Simulation summary

| Compound | Symmetry | System | Theory | Remark | Result |
|---|---|---|---|---|---|
| Si–N bond cleavage in the silicon nitride cluster model Si(NH2)2(OH)-NH2 by two HF molecules in aqueous solution | - | with 3 extra waters treated explicitly, 1 mol L⁻¹ preassembled etchant, via an associative path other than the lowest path identified | r²SCAN-D4/SMD//B3LYP-D4 | this method missed its lab check; ωB97M-V's Si-N barriers are far below those from measured etch rates | Gibbs energy of activation at 25 °C taken as the largest increase from the reactants or any preceding minimum 50.4 kJ/mol |
| HF-induced splitting of the Si–N bond in a water-solvated silicon nitride cluster (Si(OH)3-NH2) | - | 2 extra explicit H2O, [etchant] = 1 M, associative pathway | ωB97M-V/C-PCM//B3LYP-D4 | this method missed its lab check; the change with temperature is unreliable; ωB97M-V's Si-N barriers are far below those from measured etch rates | log10 of the per-bond transition state theory rate in s⁻¹ at 80 °C in 1 M etchant 8.1 |
| Ir(Me-amd)(CO)2 adsorbed on Ir(111) precovered with 15.5 Zn per nm² | - | 1.61 nm² cell, Me-amd: N,N'-dimethylacetamidinate | rev-vdW-DF2 | - | shortest Ir–Zn bond length between adsorbate and surface 2.64 angstrom; shortest N–Zn bond length between adsorbate and surface 2.23 angstrom; longest Ir-N bond length in the adsorbate 2.19 angstrom; longest C-N bond length in the adsorbate 1.47 angstrom; C–C bond length in the adsorbate 1.49 angstrom; longest Ir-C bond length in the adsorbate 1.89 angstrom |
| non-crystalline Al2O3 layer over a non-crystalline InGa3Zn2O8 underlayer | - | O atom (bonded to 3 Al at 1.77 to 2.01 Å; 4.1 Å from the defect's centre; 4.1 Å into the amorphous Al2O3 from the other interface) at an O vacancy (charge +2; 5.2 Å into the amorphous Al2O3 from the interface) in a stack | PBEsol ΔSCF on HSE06 geometries | atoms' shifts narrowly missed their lab check; one small model of the interface | O 1s binding energy shift relative to the average inside the defect-free amorphous Al2O3 0.43 eV; initial-state contribution to the O 1s core-level shift relative to the mean line position inside defect-free amorphous Al2O3 0.69 eV; final-state term in ΔE_B(O 1s), taking the interior mean of the defect-free amorphous Al2O3 as zero -0.26 eV |
| ordered Hf0.5Zr0.5O2 | Pc, No. 7 | Ta_Hf-La_Hf, polar orthorhombic phase, Hf and Zr in alternate (001) planes, charge -1, spin 1/2, about C1 symmetry, nucleus: O with 1 Ta at 1.97 Å, 1 Zr at 2.08 Å and 1 La at 2.40 Å, 1.97 Å from the atom with the most spin | DD-PBE0 on HSE06 geometries | - | isotropic hyperfine parameter a for ¹⁷O 3.61 MHz; anisotropic ¹⁷O hyperfine coupling constant b (A∥ = a + 2b) -4.74 MHz; electric quadrupole interaction constant eQV_zz/h of O-17 2.35 MHz; spin-up minus spin-down electron count in the atom's Voronoi cell 0.049 electrons |
| a Ge dangling bond (backed by two Si and one Ge) near the interface of SiO2 on relaxed Si0.75Ge0.25(001) | - | 0.9 Å into the Si0.75Ge0.25 from interface 1, total charge 0, reaction: Ge• + HF → Ge-F + H | DFT (r2SCAN) | one path at one site in one model; the released atom ends up bonded, not free; not checked against measurements | relative energy of the initial state (zero: separated neutral dangling bond and HF gas molecule) -0.21 eV; E_TS relative to neutral DB + HF(g) 1.04 eV |
| subsurface interstitial S under the Si-terminated Mo3Si(110) surface | - | 1.5 S atoms/nm², most stable site 2.15 to 4.3 Å deep | rev-vdW-DF2 | metastable, as a structure with a displaced host atom lies over 1 eV lower | S height above the topmost atoms of the clean surface -3.96 angstrom; shortest d(S–Si) 2.02 angstrom; shortest d(S–Mo) 2.25 angstrom; S Bader charge -1.36 e |
| W(110) with half a monolayer of O adsorbed at three-fold hollows in a (2×1) pattern | - | Si atom (in SiH3; bonded to 3 H, and to 3 W of the surface) of the adsorbed product of the step SiH3(NiPr2) → SiH3* + NiPr2*, coverage 0.88 × 10¹⁴ cm⁻² | r²SCAN on r²SCAN+rVV10 geometries | the product may have lower forms | ground-state q_Bader(Si) 1.61 e; Bader charge on core-ionised Si, counting the hole's positive charge 0.72 e; core-hole-induced increase in the adsorbate's Bader electron count (overestimates CT) 0.98 |
| surface-bound HI on aluminum-terminated NiAl(100) | - | - | detailed balance with unit sticking on r²SCAN+rVV10//rev-vdW-DF2 | the same calculation in rev-vdW-DF2 missed its lab check on binding energies; some starts fell apart, so it may be short-lived | log10 k_des(200 °C) in s⁻¹ 11.4; log10 k_des(300 °C) in s⁻¹ 11.8; log10 k_des(400 °C) in s⁻¹ 12.1 |
| bare Ti(0001) | - | reaction ZnEt2 → ZnEt* + Et* (dissociative adsorption), 1.19 nm² cell | rev-vdW-DF2//r²SCAN+rVV10 | not checked against measurements; its electronic state is in doubt; may bind too weakly, as it quenches the slab's magnetism in r2SCAN+rVV10; r2SCAN+rVV10's magnetism here may be an artefact | adsorption energy of the reactant before it reacts (negative values mean binding) -2.26 eV |
| AlTi2N | P63/mmc, No. 194 | Pd_Ti center | RPBE on r²SCAN geometries | not checked against measurements | dissolution energy of Pd with elemental bulk Pd and Ti as reference states 1.88 eV |
| hexagonal boron nitride | - | Mg_B-C_N, at the measured lattice, charge 0, atom: B with 2 N at 1.42 to 1.47 Å and 1 C at 1.47 Å, 1.5 Å from the defect | PBEsol ΔSCF on r²SCAN geometries | such values missed their lab check, which had only other elements | ΔBE(B 1s) vs. defect-free bulk -1.01 eV |
| α-aluminum oxide | R-3c, No. 167 | Ag_i center, charge +2, spin 1/2, about Ci symmetry, nucleus: O with 4 Al at 1.92 to 2.10 Å and 1 Ag at 2.07 Å, 2.07 Å from the atom with the most spin, mean of 4 alike | PBEsol on HSE06 geometries | - | isotropic hyperfine parameter a for ¹⁷O -31.4 MHz; anisotropic ¹⁷O hyperfine coupling constant b (A∥ = a + 2b) -23.1 MHz; spin-up minus spin-down electron count in the atom's Voronoi cell 0.135 electrons |
| wurtzite zinc oxide | - | C_i center, defect charge +1, spin magnetic moment 1 μ_B | r²SCAN + T-matrix | not checked against measurements; the defect's scattering is probably a little low; a charged defect's resonance can depend on the cell's size; leaves out scattering by the defect's spin or reorientation; rough, as an atom is too loosely held to be harmonic | lowest resonant phonon-scattering frequency, sharp or broad, from the scattering phase shifts 2.1 THz |
| SiC (silicon carbide) | P63mc, No. 186 | Ta dopant on the Si sublattice at the C core of the 30° Shockley partial on the basal plane, 4H polytype, Burgers vector 1/3⟨1-100⟩, line along ⟨11-20⟩, glide plane (0001), core structure: glide set, with its core atoms paired along the line, one defect per 12.3 Å of line | dielectric-dependent r²SCAN hybrid on r²SCAN geometries | the same calculation in r2SCAN missed its lab check in Si | binding energy to the dislocation in charge state +1 (positive = attractive) 0.80 eV |
| cubic Y2O3 | Ia-3 | Ti on Y's site, in its lowest form at each charge | DFT (r2SCAN) | not checked against measurements | ΔV_rel (q = -1, E_F = E_V) -4.2 Å³; relaxation volume ΔV_rel of the -1 charge state, Fermi energy at the conduction band edge -8.5 Å³ |